DFT results

* am-SiO2 with a surface concentration of 4.1 Si-CH3 moieties per nm², surface C atom (bonded to 3 H, and to C of the adsorbate; 1.6 Å below the adsorbate-free surface's top heavy atom) beside reacted MeCHO (turned into C3H7O (with CH3 from the slab, on Si)), coverage 0.69 per nm²: r²SCAN on r²SCAN+rVV10 geometries (remark: one small patch, and a learned potential made the glass; other products may be lower) Bader charge of C (ground state) 0.08 e, Bader charge of C (with the core hole, counting its charge) -1.10 e
* clean CoSi2(111) surface with Si–Co–Si trilayer termination, C atom (in C4H10AlO; bonded to 3 H and Al) of reacted AlMe2(OiPr) (split into C4H10AlO (on Co and Si) and CH3 (on Si)), coverage 0.91 per nm²: r²SCAN on r²SCAN+rVV10 geometries (remark: other products may be lower) Bader charge of C (ground state) -0.74 e, Bader charge of C (with the core hole, counting its charge) -1.36 e, adsorbate's gain of Bader electrons with the core hole (which overstates the charge transfer) 0.57
* gaseous hexane, C atom (bonded to 2 H and 2 C; the higher in binding energy of 2 such; one of 2 alike), isolated molecule: r²SCAN on r²SCAN+rVV10 geometries Bader charge of C (ground state) 0.07 e, Bader charge of C (with the core hole, counting its charge) -1.10 e
* bare W(110), C atom (bonded to H and 2 N) of intact adsorbed 1,2,4-triazole, coverage 0.88 per nm²: r²SCAN on r²SCAN+rVV10 geometries Bader charge of C (ground state) 0.77 e, Bader charge of C (with the core hole, counting its charge) -0.45 e, adsorbate's gain of Bader electrons with the core hole (which overstates the charge transfer) 0.88
* carborundum (P63mc), C substituting for Si at the (0001) stacking fault, (4,1) in Zhdanov notation,, 4H polytype, Zhdanov numbers counted towards the Si face, charge 0: r²SCAN (VASP) Bader charge of C (on the site nearest the fault plane) 0.1 e, shortest C-C distance (on the site nearest the fault plane) 1.681 Å, displacement of C off its site (on the site nearest the fault plane) 0.00 Å, Bader charge of C (far from the fault) 0.1 e, shortest C-C distance (far from the fault) 1.677 Å, displacement of C off its site (far from the fault) 0.01 Å
* H-covered Si(100)-p(2×1) with all dimers doubly occupied (one H per dimer Si), C atom (in C6H10; bonded to 3 H and C; one of 2 alike) of reacted 3-hexyne (inserted into a surface Si-Si bond), coverage 0.85 per nm²: r²SCAN on r²SCAN+rVV10 geometries (remark: other products may be lower) Bader charge of C (ground state) 0.03 e, Bader charge of C (with the core hole, counting its charge) -1.08 e, adsorbate's gain of Bader electrons with the core hole (which overstates the charge transfer) 0.18
* bare Ru(0001), C atom (in C12H10Mo; bonded to H, 2 C and Mo, and to Ru of the surface) of reacted Mo(C6H6)2 (split into C12H10Mo (on Ru) and 2 × H (on Ru)), coverage 0.99 per nm²: r²SCAN on r²SCAN+rVV10 geometries (remark: other products may be lower) Bader charge of C (ground state) -0.22 e, Bader charge of C (with the core hole, counting its charge) -1.25 e, adsorbate's gain of Bader electrons with the core hole (which overstates the charge transfer) 0.83
* adsorbate-free Mo(110), C atom (bonded to 3 H and C) of intact adsorbed Si(nPr)Cl3, coverage 0.89 per nm²: r²SCAN on r²SCAN+rVV10 geometries (remark: at best metastable, as a reacted form is lower) Bader charge of C (ground state) 0.02 e, Bader charge of C (with the core hole, counting its charge) -1.12 e, adsorbate's gain of Bader electrons with the core hole (which overstates the charge transfer) 0.37
* bare a-InGaZnO4 surface, C atom (in C2H5S; bonded to 3 H and C) of reacted EtSH (split into C2H5S (on Zn) and H (on O)), coverage 0.86 per nm²: r²SCAN on r²SCAN+rVV10 geometries (remark: one small patch, and a learned potential made the glass; other products may be lower) Bader charge of C (ground state) 0.03 e, Bader charge of C (with the core hole, counting its charge) -1.10 e, adsorbate's gain of Bader electrons with the core hole (which overstates the charge transfer) 0.16
* gaseous tetrakis(ethylmethylamido)tin (Sn(NEtMe)4), C atom (bonded to 3 H and C; one of 4 alike), isolated molecule: r²SCAN on r²SCAN+rVV10 geometries Bader charge of C (ground state) 0.05 e, Bader charge of C (with the core hole, counting its charge) -1.11 e, range of the initial-state C 1s shifts over the like atoms (highest less lowest) 0.31 eV
* (111)-oriented TiN with O on every N site of the next growth layer and H attached to one of every three such O atoms, C atom (in C6H19N2Si, which has no bond to the surface; bonded to 3 H and N; C-N 1.49 Å; one of 3 alike) of reacted SiMe2(NMe2)2 (turned into C6H19N2Si (with H from the slab, with no bond to the surface)), coverage 1.08 per nm²: r²SCAN on r²SCAN+rVV10 geometries (remark: an idealized termination; other products may be lower) Bader charge of C (ground state) 0.28 e, range of the initial-state C 1s shifts over the like atoms (highest less lowest) 0.08 eV
* gaseous trimethyl(methylcyclopentadienyl)platinum (Pt(MeCp)Me3), C atom (bonded to H, 2 C and Pt; C-C 1.41 to 1.43 Å, C-Pt 2.33 Å; one of 2 alike), isolated molecule: r²SCAN on r²SCAN+rVV10 geometries Bader charge of C (ground state) -0.17 e, Bader charge of C (with the core hole, counting its charge) -1.22 e, range of the initial-state C 1s shifts over the like atoms (highest less lowest) 0.07 eV
* ordered Hf0.5Zr0.5O2 (Pc), pair made of a substitutional C impurity at the O site and a substitutional Mg impurity at the Hf site (C_O–Mg_Hf), polar orthorhombic phase, Hf and Zr in alternate (001) planes, charge +2, on the O site with 2 Hf at 2.04 to 2.13 Å and 1 Zr at 2.17 Å, atom: C with 2 O at 1.30 to 1.33 Å, 1 Hf at 2.34 Å and 1 Mg at 2.34 Å, part of the defect: DFT (r2SCAN) Bader charge of C (ground state) 1.09 e
* adsorbate-free Ir(111), C atom (bonded to 2 H and C, and to Ir of the surface) of intact adsorbed AlEt3, coverage 0.98 per nm²: r²SCAN on r²SCAN+rVV10 geometries (remark: partly dissociated, with a bond stretched by over 18%) Bader charge of C (ground state) -0.27 e, Bader charge of C (with the core hole, counting its charge) -1.12 e, adsorbate's gain of Bader electrons with the core hole (which overstates the charge transfer) 0.72
* adsorbate-free Co(0001), C atom (in CH3Al; bonded to 3 H and Al) of reacted AlMe2Cl (split into CH3Al (on Co), CH3 (on Co) and Cl (on Co)), coverage 1.19 per nm²: r²SCAN on r²SCAN+rVV10 geometries (remark: other products may be lower; the hole is probably overscreened in this small cell) Bader charge of C (with the core hole, counting its charge) -1.36 e, adsorbate's gain of Bader electrons with the core hole (which overstates the charge transfer) 0.90
* bare NiSi (010) substrate (Pnma axes, b < a, c), C atom (in C3H5O; bonded to 2 H and 2 C) of reacted EtCOOH (split into C3H5O (on Ni and Si) and OH (on Si)), coverage 0.89 per nm²: r²SCAN on r²SCAN+rVV10 geometries (remark: the thin slab distorts; the surface is metastable, as it has a lower form; other products may be lower) Bader charge of C (ground state) 0.08 e, Bader charge of C (with the core hole, counting its charge) -1.06 e, adsorbate's gain of Bader electrons with the core hole (which overstates the charge transfer) 0.57